Simulation summary

compound & symmetry & theory & remark & mean electron mass [m_e] \\
\hline
Ba2Ca2As2O & I4/mmm & r2SCAN meta-GGA & - & 0.24 \\
tetragonal Mg₂LaNbO₆ (magnesium lanthanum niobium oxide) & I4/m, no. 87 & r2SCAN meta-GGA & - & 0.36 \\
cubic K₆OSI₂ & Fm3̄m, no. 225 & r2SCAN meta-GGA & - & 0.36 \\
orthorhombic silver dicyanamide (AgC₂N₃) & Cmcm, no. 63 & rev-vdW-DF2 & - & 0.40 \\
orthorhombic Ca₂GeSe₄ & Ama2, no. 40 & r2SCAN meta-GGA & - & 0.44 \\
rhombohedral Mg₃CdO₄ (magnesium cadmium oxide) & R3̄m, no. 166 & GGA-PBEsol & - & 0.33 \\
Sc3In3AlN7 & R3m & DFT-LDA & - & 0.42 \\
trigonal FeKO₆Cl & P312, no. 149 & r²SCAN+rVV10 & doubtful & 4.88 \\
orthorhombic Mg₂PbS₂Se & Cmc2₁, no. 36 & OFR2 & - & 0.49 \\
tetragonal Li₂InAlSe₄ (lithium indium aluminum selenide) & I4̄, no. 82 & GGA-PBEsol & - & 0.25 \\
rhombohedral Y₂ZnTiO₆ (yttrium zinc titanium oxide) & R3̄, no. 148 & DFT-LDA & doubtful & 2.43 \\
rhombohedral Hf₃TeSe₈ & R3̄m, no. 166 & r²SCAN-L & - & 0.51 \\